First-principles data

Calculations on B2 CoAl [Pm-3m] with RPBE yield a DOS within ~0.2 eV of E$_F$ of 0.436 states/eV per atom and a ⟨v$_F$⟩ of 3.063 10⁵ m/s.